Calculated properties

r2SCAN meta-GGA predicts that a Zn atom (bonded to 4 O; to 5 O without the defect; 2.38 Å from the defect) at an O vacancy holding two H (charge +2; as one H on metal and a hydroxyl; the missing O was bonded to 1 In and 3 Zn; nearest metals Zn at 1.8 Å, In at 2.0 Å, Zn at 2.4 Å, Zn at 2.4 Å and In at 3.6 Å) in amorphous In-Ga-Zn-O (In:Ga:Zn = 5:1:6) (remark: not checked against measurements; a learned potential made the glass; includes a lasting rearrangement of the glass; without the cell's charged background, about 0.2 eV higher per unit of positive charge; with the core hole its sign may differ) has an initial-state contribution to the Zn 1s binding energy shift from the average over Zn atoms in the defect-free film of 0.23 eV and an initial-state Zn 1s core-level shift (CLS) from the same atom's binding energy in the pristine structure of 0.54 eV.
r2SCAN meta-GGA predicts that a Zn atom (bonded to 4 O; 3.77 Å from the defect) at interstitial H (charge -1; as H on metal; nearest metals In at 1.7 Å, In at 2.0 Å, Ga at 2.6 Å, Ga at 2.7 Å and Ga at 3.5 Å) in amorphous In-Ga-Zn-O (In:Ga:Zn = 3:2:1) (remark: not checked against measurements; a learned potential made the glass; usually not the lowest form at this charge; without the cell's charged background, about 0.2 eV higher per unit of positive charge; with the core hole its sign may differ) has an initial-state contribution to the Zn 1s binding energy shift from the average over Zn atoms in the defect-free film of -0.16 eV and an initial-state Zn 1s core-level shift (CLS) from the same atom's binding energy in the pristine structure of 0.18 eV.
r2SCAN meta-GGA gives a Zn atom (bonded to 5 O; 2.70 Å from the defect) at an O vacancy (charge +2; the missing O was bonded to 3 In and 1 Zn; nearest metals In at 2.3 Å, In at 2.4 Å, In at 2.4 Å, Zn at 2.7 Å and Ga at 3.6 Å) in amorphous In-Ga-Zn-O (In:Ga:Zn = 4:1:1) (remark: not checked against measurements; a learned potential made the glass; includes a lasting rearrangement of the glass; without the cell's charged background, about 0.2 eV higher per unit of positive charge; with the core hole its sign may differ) an initial-state contribution to the Zn 1s binding energy shift from the average over Zn atoms in the defect-free film of 0.00 eV and an initial-state Zn 1s core-level shift (CLS) from the same atom's binding energy in the pristine structure of 0.40 eV.
r2SCAN meta-GGA predicts that a Zn atom (bonded to 4 O; 3.62 Å from the defect) at an O vacancy (charge 0; the missing O was bonded to 2 Ga and 1 Zn; nearest metals Ga at 1.4 Å, Ga at 1.6 Å, Zn at 1.7 Å, Zn at 3.3 Å and Zn at 3.4 Å) in amorphous gallium zinc oxide with an atomic Ga:Zn ratio of 1:5 (remark: not checked against measurements; a learned potential made the glass; with the core hole its sign may differ) has an initial-state contribution to the Zn 1s binding energy shift from the average over Zn atoms in the defect-free film of 0.13 eV and an initial-state Zn 1s core-level shift (CLS) from the same atom's binding energy in the pristine structure of -0.02 eV.
r2SCAN meta-GGA predicts that a Zn atom (bonded to 4 O; to 5 O without the defect; 3.32 Å from the defect) at an O vacancy holding one H (charge +1; as H on metal; the missing O was bonded to 3 In and 1 Zn; nearest metals Zn at 2.2 Å, In at 2.2 Å, In at 2.3 Å, In at 2.3 Å and Zn at 3.4 Å) in amorphous indium zinc oxide with an atomic In:Zn ratio of 2:1 (remark: not checked against measurements; a learned potential made the glass; without the cell's charged background, about 0.2 eV higher per unit of positive charge; with the core hole its sign may differ) has an initial-state contribution to the Zn 1s binding energy shift from the average over Zn atoms in the defect-free film of 0.03 eV and an initial-state Zn 1s core-level shift (CLS) from the same atom's binding energy in the pristine structure of 0.24 eV.
r2SCAN meta-GGA predicts that a Zn atom (bonded to 3 O; to 4 O without the defect; 2.60 Å from the defect) at interstitial H (charge -1; as a hydroxyl; nearest metals Ga at 2.3 Å, Zn at 2.6 Å, Ga at 2.7 Å, Ga at 3.0 Å and In at 3.6 Å) in underdense amorphous InGaZnO4 of density 5.24 g/cm³ (remark: not checked against measurements; a learned potential made the glass; metals trap two of the electrons, and in HSE06 such forms are almost never as stable as charge +1; without the cell's charged background, about 0.2 eV higher per unit of positive charge; with the core hole its sign may differ) has an initial-state contribution to the Zn 1s binding energy shift from the average over Zn atoms in the defect-free film of 0.69 eV and an initial-state Zn 1s core-level shift (CLS) from the same atom's binding energy in the pristine structure of 0.48 eV.
r2SCAN meta-GGA predicts that a Zn atom (bonded to 4 O; 3.99 Å from the defect) at an O vacancy (charge +2; the missing O was bonded to 1 In and 3 Zn; nearest metals In at 2.1 Å, Zn at 2.3 Å, Zn at 2.7 Å, Zn at 3.1 Å and Zn at 3.2 Å) in amorphous indium zinc oxide with an atomic In:Zn ratio of 1:3 (remark: not checked against measurements; a learned potential made the glass; without the cell's charged background, about 0.2 eV higher per unit of positive charge; with the core hole its sign may differ) has an initial-state contribution to the Zn 1s binding energy shift from the average over Zn atoms in the defect-free film of 0.11 eV and an initial-state Zn 1s core-level shift (CLS) from the same atom's binding energy in the pristine structure of -0.09 eV.
r2SCAN meta-GGA gives a Zn atom (neighbours O at 1.90, 2.02, 2.07 and 2.11 Å; nearest metal In at 3.07 Å; 3.83 Å from the defect) at interstitial H (charge +1; as a hydroxyl; nearest metals Ga at 2.2 Å, Ga at 2.5 Å, Ga at 2.7 Å, In at 2.8 Å and Ga at 3.3 Å) in amorphous In-Ga-Zn-O (In:Ga:Zn = 2:2:1) (remark: not checked against measurements; a learned potential made the glass; without the cell's charged background, about 0.2 eV higher per unit of positive charge; with the core hole its sign may differ) an initial-state contribution to the Zn 1s binding energy shift from the average over Zn atoms in the defect-free film of 0.13 eV and an initial-state Zn 1s core-level shift (CLS) from the same atom's binding energy in the pristine structure of 0.45 eV.
r2SCAN meta-GGA gives a Zn atom (bonded to 5 O; to 4 O without the defect; 3.62 Å from the defect) at an O vacancy holding two H (charge 0; as two H on metals; the missing O was bonded to 1 In, 2 Ga and 1 Zn; nearest metals Ga at 1.8 Å, Ga at 2.1 Å, In at 2.1 Å, Zn at 2.6 Å and Zn at 3.6 Å) in amorphous In-Ga-Zn-O (In:Ga:Zn = 1:2:1) (remark: not checked against measurements; a learned potential made the glass; with the core hole its sign may differ) an initial-state contribution to the Zn 1s binding energy shift from the average over Zn atoms in the defect-free film of -0.29 eV and an initial-state Zn 1s core-level shift (CLS) from the same atom's binding energy in the pristine structure of -0.22 eV.
r2SCAN meta-GGA predicts that a Zn atom (bonded to 4 O; 3.95 Å from the defect) at an O vacancy (charge +2; the missing O was bonded to 1 In and 3 Zn; nearest metals In at 2.0 Å, Zn at 2.4 Å, Zn at 2.4 Å, Zn at 2.5 Å and Zn at 3.1 Å) in amorphous In-Ga-Zn-O (In:Ga:Zn = 1:1:4) (remark: not checked against measurements; a learned potential made the glass; without the cell's charged background, about 0.2 eV higher per unit of positive charge; with the core hole its sign may differ) has an initial-state contribution to the Zn 1s binding energy shift from the average over Zn atoms in the defect-free film of -0.18 eV and an initial-state Zn 1s core-level shift (CLS) from the same atom's binding energy in the pristine structure of 0.13 eV.
r2SCAN meta-GGA gives a Zn atom (bonded to 5 O; 3.32 Å from the defect) at interstitial H (charge -1; as H on metal; nearest metals Zn at 1.7 Å, Zn at 1.7 Å, Ga at 2.6 Å, Zn at 2.7 Å and Ga at 3.0 Å) in amorphous In-Ga-Zn-O (In:Ga:Zn = 1:3:6) (remark: not checked against measurements; a learned potential made the glass; usually not the lowest form at this charge; without the cell's charged background, about 0.2 eV higher per unit of positive charge; with the core hole its sign may differ) an initial-state contribution to the Zn 1s binding energy shift from the average over Zn atoms in the defect-free film of -0.58 eV and an initial-state Zn 1s core-level shift (CLS) from the same atom's binding energy in the pristine structure of -0.01 eV.
r2SCAN meta-GGA gives a Zn atom (bonded to 3 O; to 4 O without the defect; 1.69 Å from the defect) at an O vacancy (charge 0; the missing O was bonded to 1 In and 3 Zn; nearest metals In at 1.7 Å, Zn at 1.7 Å, Zn at 1.7 Å, Zn at 2.6 Å and Zn at 3.3 Å) in amorphous indium zinc oxide with an atomic In:Zn ratio of 1:1 (remark: not checked against measurements; a learned potential made the glass; with the core hole its sign may differ) an initial-state contribution to the Zn 1s binding energy shift from the average over Zn atoms in the defect-free film of 0.53 eV and an initial-state Zn 1s core-level shift (CLS) from the same atom's binding energy in the pristine structure of 0.70 eV.
r2SCAN meta-GGA gives a Zn atom (bonded to 5 O; 3.59 Å from the defect) at an O vacancy (charge +2; the missing O was bonded to 2 In and 2 Zn; nearest metals Zn at 2.0 Å, In at 2.4 Å, In at 2.4 Å, Zn at 3.0 Å and Ga at 3.4 Å) in amorphous In-Ga-Zn-O (In:Ga:Zn = 1:1:2) (remark: not checked against measurements; a learned potential made the glass; includes a lasting rearrangement of the glass; without the cell's charged background, about 0.2 eV higher per unit of positive charge; with the core hole its sign may differ) an initial-state contribution to the Zn 1s binding energy shift from the average over Zn atoms in the defect-free film of 0.27 eV and an initial-state Zn 1s core-level shift (CLS) from the same atom's binding energy in the pristine structure of 0.10 eV.
r2SCAN meta-GGA predicts that a Zn atom (bonded to 4 O; 3.23 Å from the defect) at an O vacancy holding one H (charge -1; as H on metal; the missing O was bonded to 2 Ga and 2 Zn; nearest metals Ga at 1.3 Å, Zn at 1.8 Å, Zn at 2.1 Å, Zn at 3.2 Å and Zn at 3.4 Å) in amorphous Ga-Zn oxide (Ga:Zn = 1:1) (remark: not checked against measurements; a learned potential made the glass; metals trap two of the electrons, and in HSE06 such forms are almost never as stable as charge +1; without the cell's charged background, about 0.2 eV higher per unit of positive charge; with the core hole its sign may differ) has an initial-state contribution to the Zn 1s binding energy shift from the average over Zn atoms in the defect-free film of 0.15 eV and an initial-state Zn 1s core-level shift (CLS) from the same atom's binding energy in the pristine structure of 0.17 eV.
r2SCAN meta-GGA gives a Zn atom (with a share of the trapped electrons; neighbours O at 1.94, 1.98 and 2.21 Å; nearest metal In at 2.71 Å; 4.77 Å from the defect) at interstitial H (charge -1; as a hydroxyl; nearest metals In at 2.6 Å, Zn at 2.7 Å, In at 2.7 Å, In at 2.7 Å and In at 2.8 Å) in amorphous In-Ga-Zn-O (In:Ga:Zn = 2:1:2) (remark: not checked against measurements; a learned potential made the glass; it may ionize in a larger cell; metals trap two of the electrons, and in HSE06 such forms are almost never as stable as charge +1; includes a lasting rearrangement of the glass; without the cell's charged background, about 0.2 eV higher per unit of positive charge; with the core hole its sign may differ) an initial-state contribution to the Zn 1s binding energy shift from the average over Zn atoms in the defect-free film of 0.36 eV and an initial-state Zn 1s core-level shift (CLS) from the same atom's binding energy in the pristine structure of 0.53 eV.
r2SCAN meta-GGA gives a Zn atom (bonded to 4 O; 3.98 Å from the defect) at an O vacancy holding one H (charge -1; as H on metal; the missing O was bonded to 2 Ga and 1 Zn; nearest metals Ga at 1.4 Å, Zn at 1.5 Å, Ga at 2.1 Å, Zn at 3.1 Å and Ga at 3.3 Å) in amorphous gallium zinc oxide with an atomic Ga:Zn ratio of 2:1 (remark: not checked against measurements; a learned potential made the glass; metals trap two of the electrons, and in HSE06 such forms are almost never as stable as charge +1; without the cell's charged background, about 0.2 eV higher per unit of positive charge; with the core hole its sign may differ) an initial-state contribution to the Zn 1s binding energy shift from the average over Zn atoms in the defect-free film of -0.23 eV and an initial-state Zn 1s core-level shift (CLS) from the same atom's binding energy in the pristine structure of 0.06 eV.